Computed values

Q: What does PBEsol give for a sheet of InTe (on the lattice of InSe) (remark: without LO-TO splitting)?
A: The ω$_{max}$(Γ) is 224 1/cm.

Q: What does PBEsol give for In2AlP2As (P3m1)?
A: The directional harmonic mean hole mass ⟨1/m$_{h}$*⟩⁻¹ is 0.108 m₀.